Simulation summary

Sr2SnS3 (space group C2/c), (001) surface, 7.9 Å thick
functional: DFT-PBEsol
ionisation energy: 3.69 eV

Y3NiSn5 (space group P-62m), (10-10) surface, 19.9 Å film
functional: r2SCAN+rVV10
D(E) averaged from about 0.2 eV below to about 0.2 eV above E_F: 0.492 states/eV per atom

Pb3TiSn2O9 (space group P3m1), In_Pb (site 3 of 3), 1 in every 6 substituted
functional: PET-OMat-S (machine-learned potential)
ΔE_sub: 1.11 eV

Ca2Mg5Y (space group I4/mmm), (100) surface, 5.3 Å thick
functional: DFT (LDA)
remark: doubtful: it includes the strain energy of another functional's geometry
surface formation energy: 0.76 J/m^2